Simulation summary

According to HSE06-D3(BJ)//r2SCAN+rVV10, the reaction O-H* + O-AlMe(OiPr)* → (O)2Al(OiPr)* + CH4 (later ligand exchange; following O-H* + AlMe2(OiPr) → O-AlMe(OiPr)* + CH4; the grafted Al is bonded to one O and one OH of the surface) on amorphous SiO2 with 4.1 OH per nm² (1.45 nm² cell) (remark: r2SCAN+rVV10 missed its lab check on barriers; a higher saddle may lie on the way; one patch of a glass that a learned potential made) has an E$_{a}$ of 0.97 eV.

According to RPBE//r2SCAN+rVV10, the reaction N-H* + GaMe3 → N-GaMe2* + CH4 (first ligand exchange) on NH$_{2}$/H-terminated Si(100)-(2×1) (one of each per dimer, all NH$_{2}$ on the same side of the dimer row) (1.18 nm² cell) (remark: r2SCAN+rVV10 missed its lab check on barriers) has a reaction barrier with respect to the adsorbed initial state of 1.10 eV, a transition-state energy relative to the separated reactants of 1.16 eV, a ΔE‡_rev (adsorbed products → TS) of 1.90 eV and an overall activation energy (maximum energy increase from any state to any later state, including desorption) of 1.16 eV.